[r²SCAN] La3Rh4Ge4 (space group #71): volume = 20.5 Å3/atom
[r²SCAN] Mg3PdIn3 (space group #194): enthalpy of formation = -0.26 eV atom⁻¹